DFT results

The reaction GaCl3(NH3)* + 3 H* (on O) → Ga vacancy holding 3 H + GaCl3(NH3)(g) at a top Ga atom (originally bonded to 3 O) on bare β-Ga2O3(010) (1.37 nm² cell) was studied in ωB97M-V//r²SCAN+rVV10 (remark: not checked against measurements; a state may be metastable; the surface is metastable, as it has a lower form), where its etch product desorption energy equals 3.08 eV.
Within rev-vdW-DF2//r²SCAN+rVV10, the reaction Zr(CH3)* + 3 F* → Zr vacancy + ZrF3(CH3)(g) at a top Zr atom (originally bonded to 6 F) on amorphous ZrF4 (1.39 nm² cell) (remark: not checked against measurements; one site of one small amorphous model) is found to have an etch product desorption energy of 2.28 eV.
The reaction Y(Me2amd)2* + F* → Y vacancy + YF(Me2amd)2(g) (Me2amd = N,N'-dimethylacetamidinate) at a top Y atom (originally bonded to 8 F) on YF₃(010) (cell area 1.66 nm²) was studied in r²SCAN+rVV10 (remark: not checked against measurements; a state may be metastable), where its etch product desorption energy equals 5.51 eV.
Within ωB97M-V//r²SCAN+rVV10, the reaction Hf(HCOO)2* + 2 F* → Hf vacancy + HfF2(HCOO)2(g) at a top Hf atom (originally bonded to already come out onto the surface, 6.3 Å from its site, and has 6 F) on fluorinated (1̄11)-oriented slab of monoclinic HfO₂ with 18.3 × 10¹⁴ fluorine atoms per cm² (reconstructed surface, 1.31 nm² cell) (remark: not checked against measurements; the surface has many rebuilt forms, and lower ones may exist; the surface is metastable, as it has a lower form) is found to have an etch product desorption energy of 4.04 eV.
Within ωB97M-V//r²SCAN+rVV10, the reaction Al(NMe2)* + 2 F* → Al vacancy + AlF2(NMe2)(g) at a top Al atom (originally bonded to 5 F) on α-AlF3(11-20) (1.39 nm² cell) (remark: not checked against measurements) is found to have an etch product desorption energy of 4.32 eV.
Within ωB97M-V//r²SCAN+rVV10, the reaction HfH2* + 2 F* → Hf vacancy + HfH2F2(g) at a top Hf atom (originally bonded to 6 F) on amorphous HfF₄ (cell area 1.39 nm²) (remark: not checked against measurements; one site of one small amorphous model) is found to have an etch product desorption energy of 3.15 eV.
Within RPBE//r²SCAN+rVV10, the reaction ScCl* + 2 F* → Sc vacancy + ScF2Cl(g) at a top Sc atom (originally bonded to 6 F) on sixfold-coordinated site on ScF₃(100) (cell area 1.62 nm²) (remark: not checked against measurements; includes a rearrangement of the surface; the vacancy's form may be peculiar to r2SCAN+rVV10) is found to have an etch product desorption energy of 4.01 eV.
Within RPBE//r²SCAN+rVV10, the reaction Ni(CH3)2* → Ni(CH3)2(g) at the added Ni atom (originally bonded to 4 Cl) on NiCl₂(101̄4) with an extra NiCl₂ formula unit (cell area 1.44 nm²) (remark: not checked against measurements; another spin state is close in energy) is found to have an etch product desorption energy of 1.05 eV.
The reaction Zr(CF3COO)3* + F* → Zr vacancy + ZrF(CF3COO)3(g) at a top Zr atom (originally bonded to 6 F) on ZrF₄ (β polymorph), (100) surface (cell area 1.54 nm²) was studied in HSE06-D3(BJ)//r²SCAN+rVV10 (remark: not checked against measurements), where its etch product desorption energy equals 4.18 eV.
Within rev-vdW-DF2//r²SCAN+rVV10, the reaction Hf(N2H4)2* + 4 Cl* → Hf vacancy + HfCl4(N2H4)2(g) at a top Hf atom (originally bonded to 4 O and 3 Cl) on chlorinated (1̄11) facet of m-HfO₂ carrying 9.2 Cl per square nanometre (cell area 1.31 nm²) (remark: not checked against measurements; includes the strain of a crowded layer; may include a rearrangement of the surface) is found to have an etch product desorption energy of 1.91 eV.
The reaction InBr2* + F* → In vacancy + InFBr2(g) at a top In atom (originally bonded to 3 O and 3 F) on fluorinated bixbyite In2O3(111), with 3.4 F per nm² (1.78 nm² cell) was studied in rev-vdW-DF2//r²SCAN+rVV10 (remark: not checked against measurements; a state may be metastable), where its etch product desorption energy equals 4.85 eV.
The reaction Al(Me2amd)3* + 3 H* (on O) → Al vacancy holding 3 H + Al(Me2amd)3(g) (Me2amd = N,N'-dimethylacetamidinate) at a top Al atom (originally bonded to 3 O) on amorphous Al₂O₃ at zero adsorbate coverage (cell area 1.11 nm²) was studied in r²SCAN+rVV10 (remark: not checked against measurements; a state may be metastable; crowded by its periodic images; one patch of a glass that a learned potential made), where its etch product desorption energy equals 3.03 eV.
The reaction Zn(PMe3)* + 2 F* → Zn vacancy + ZnF2(PMe3)(g) at a top Zn atom (originally bonded to 4 F and 1 O) on fluorinated wurtzite ZnO(10-10), with 11.9 F per nm² (1.34 nm² cell) was studied in r²SCAN+rVV10 (remark: not checked against measurements; a state may be metastable; the surface is metastable, as it has a lower form), where its etch product desorption energy equals 3.13 eV.
Within RPBE//r²SCAN+rVV10, the reaction Al(OCH3)* + 2 F* → Al vacancy + AlF2(OCH3)(g) at a top Al atom (originally bonded to 4 F and 2 O) on amorphous AlOF (reconstructed surface, 1.39 nm² cell) (remark: not checked against measurements; one site of one small amorphous model) is found to have an etch product desorption energy of 3.23 eV.
Within ωB97M-V//r²SCAN+rVV10, the reaction Ga(CH3)* + 2 F* → Ga vacancy + GaF2(CH3)(g) at a top Ga atom (originally bonded to 5 F) on fivefold site of GaF₃(011̄2) (cell area 2.01 nm²) (remark: not checked against measurements; a state may be metastable) is found to have an etch product desorption energy of 3.54 eV.
Within r²SCAN+rVV10, the reaction Co* + 2 Cl* → Co vacancy + CoCl2(g) at a top Co atom (originally bonded to 5 Cl) on CoCl₂(101̄4) (cell area 1.49 nm²) (remark: not checked against measurements) is found to have an etch product desorption energy of 2.85 eV.
Within RPBE//r²SCAN+rVV10, the reaction Ru(CO)4* → Ru(CO)4(g) at the added Ru atom (originally bonded to 3 Ru) on Ru(0001) with an adatom (cell area 1.57 nm²) (remark: not checked against measurements; a state may be metastable; its electronic state is in doubt) is found to have an etch product desorption energy of 1.74 eV.
The reaction Zn(acac)2* → Zn(acac)2(g) at the added Zn atom (originally bonded to 5 F) on ZnF₂(110) with an extra ZnF₂ formula unit (cell area 1.65 nm²) was studied in ωB97M-V//r²SCAN+rVV10 (remark: not checked against measurements), where its etch product desorption energy equals 2.79 eV.
The reaction Hf(hfac)* + 3 F* → Hf vacancy + HfF3(hfac)(g) at a top Hf atom (originally bonded to 6 F) on amorphous HfOF₂ (cell area 1.39 nm²) was studied in HSE06-D3(BJ)//r²SCAN+rVV10 (remark: not checked against measurements; a state may be metastable; one site of one small amorphous model), where its etch product desorption energy equals 2.74 eV.
The reaction La(en)* + 3 F* → La vacancy + LaF3(en)(g) (en = ethylenediamine) at a top La atom (originally bonded to 9 F) on LaF₃(0001) (cell area 1.33 nm²) was studied in RPBE//r²SCAN+rVV10 (remark: not checked against measurements), where its etch product desorption energy equals 2.40 eV.
Within r²SCAN+rVV10, the reaction Zr(PMe3)* + 4 F* → Zr vacancy + ZrF4(PMe3)(g) at a top Zr atom (originally bonded to already come out onto the surface, 6.4 Å from its site, and has 6 F) on fluorinated (1̄11)-oriented slab of monoclinic ZrO₂ with 18.0 × 10¹⁴ fluorine atoms per cm² (reconstructed surface, 1.33 nm² cell) (remark: not checked against measurements; a state may be metastable; the surface has many rebuilt forms, and lower ones may exist; the surface is metastable, as it has a lower form) is found to have an etch product desorption energy of 2.99 eV.
Within HSE06-D3(BJ)//r²SCAN+rVV10, the reaction Mg(HCOO)* + F* → Mg vacancy + MgF(HCOO)(g) at a top Mg atom (originally bonded to 5 F) on MgF₂(110) (cell area 1.58 nm²) (remark: not checked against measurements) is found to have an etch product desorption energy of 5.87 eV.
Within ωB97M-V//r²SCAN+rVV10, the reaction CaCl* + F* → Ca vacancy + CaFCl(g) at a top Ca atom (originally bonded to 7 F) on CaF2(111) (1.52 nm² cell) (remark: not checked against measurements) is found to have an etch product desorption energy of 6.56 eV.